Simulation summary

1. In2N3Sc (Immm, #71), Hg_In, 1 out of 10: rev-vdW-DF2 computed widest band gap in the vicinity of the Fermi level 0.510 eV, computed HOMO-LUMO gap 0.000 eV
2. AlB2LaO6 (R-3, #148), Ti_La, 1 out of 4: r²SCAN total magnetization of the cell 1 μB, maximum spin magnetic moment on a single atom 0.858 μB
3. Al3As2InN2(11-20) surface (P3m1, #156), 9.1 Å slab: HSE06 electron affinity (EA) 4.28 eV
4. ScBr3 (R-3), sheet, 1 layer: HSE06+D3 ionisation energy 8.12 eV
5. B3Ru2 (P6_3/mmc, #194), F_B (6-fold site), 1 out of 24: HSE06 substitution energy E_sub 3.22 eV
6. AsS2Sc4 (P2_1/m, #11): r²SCAN near-Fermi-level density of states (DOS, window half-width ≈ 0.4 eV) 0.553 states/eV per atom
7. Cd3Cu6MgPdPt (R3m, #160): r²SCAN mean atomic volume 15.0 Å^3/atom
8. Sr9In3O2 (P-3m1), neutral In vacancy (site 1 of 2), 28-atom cell: vdW-DF3-opt1 near-Fermi-level density of states (DOS, window half-width ≈ 0.4 eV) 0.739 states/eV per atom